Simulation summary

formula; space group; functional; result
BeHgZn2S4; R3m; r²SCAN; "mean electronic relative permittivity 6.011; long-wavelength refractive index (mean over directions) 2.452"
SrMgCu2Cd2; P-3m1; r2SCAN-L; volume 22.3 Å³ per atom
SrMgPtSi2; F222; r²SCAN; "lattice constant a 5.986 Å; lattice constant b 5.991 Å; lattice constant c 10.78 Å; density 6.238 g/cm³; mean distance to the nearest neighbour 2.645 Å; mean distance from Pt to its 4 nearest neighbours 2.590 Å"
In2Ga2NP2As; Pmm2; HSE03; "density of states within about 0.4 eV of the Fermi level 0.021 states/eV per atom; energy of mixing from In4NP2As and Ga4NP2As in the Pmm2 structure 47.39 meV/atom"